PbTi2SiO6 (Fm-3m, no. 225), at 8 GPa; optB86b-vdW; hole mass (harmonic mean over directions) 0.388 m_e
BaSrIrO4 (Cmcm); r²SCAN; volume 14.7 Å³/atom
Y2Fe3CoGe4 (C222, no. 21); MACE-MPA-0 (machine-learned potential); bulk modulus 116 GPa
Hg4Zn4SeSTe6 (P1), +3.6% biaxial strain in the (001) plane; Stillinger-Weber (force field); volume 30.1 Å³/atom